Computed values

| crystal | case | functional | remark | O 1s binding energy shift in the initial-state approximation, relative to the O mean in the pristine film [eV] | initial-state O 1s core-level binding energy shift relative to the same atom in the defect-free structure [eV] |
|---|---|---|---|---|---|
| a-InGaZnO4 | O atom (bonded to 4 Zn; 2.74 Å from the defect) at interstitial H (charge -1; as H on metal; nearest metals Zn at 1.6 Å, Zn at 1.7 Å, Zn at 3.0 Å, Ga at 3.1 Å and Zn at 3.2 Å) | r2SCAN | not checked against measurements; a learned potential made the glass; usually not the lowest form at this charge; without the cell's charged background, about 0.2 eV higher per unit of positive charge; with the core hole its sign may differ | -0.66 | -0.41 |